Simulation summary

## SiSe [C2/m]
HSE results
computed VBM–CBM gap: 1.43 eV

## Cs3SnTe3 [C2/c]
HSEsol results
computed VBM–CBM gap: 1.91 eV